Calculated properties

Formula; Space group; System; Functional; Result
InGaAl2Sb4; P-4m2; ε_[110] = -1%, uniaxial; GGA-PBE; volume 31.5 Å³/atom
CaZnO2; P3m1; -4.5% biaxial strain in (11-20), no Poisson relaxation; MACE-MPA-0 (machine-learned potential); "energy relative to the unstrained cell 39.18 meV/atom; mean in-plane stress, positive in tension -10.05 GPa"